DFT results

DFT-HSE06 run on β-MoSi2 [P6222], interstitial Pt (remark: this charge state isn't settled) finished: closest platinum–silicon distance, charge state 0 = 2.16 Å, closest platinum–silicon distance, charge state -2 = 2.17 Å